Simulation summary

AgAuBaSe$_{4}$Si (C2) was studied in TM (remark: doubtful: it includes the strain energy of another functional's geometry), where its enthalpy of mixing ΔH$_{mix}$ from the I222 end members BaAu$_{2}$SiSe$_{4}$ and BaAg$_{2}$SiSe$_{4}$ equals 0.451 meV/atom.